Computed values

When CH3CHOH adsorbed on Ru(0001) precovered with 9.8 CO per nm² (1.02 nm² cell) is calculated with rev-vdW-DF2 (remark: includes a transfer of charge that depends on the cell, and is probably overstated), the longest C-H bond length in the adsorbate is 1.11 Å, the C–C bond length in the adsorbate is 1.45 Å, the intramolecular C–O bond length of the adsorbed species is 1.26 Å and the intramolecular O–H bond length of the adsorbed species is 1.06 Å.